Simulation summary

Task: estimate the r2SCAN meta-GGA result for CaMg11Rh (space group C2/m).
Answer: CIELAB lightness 88, colour parameter a* 1, b* value 0.00 and C*_ab 1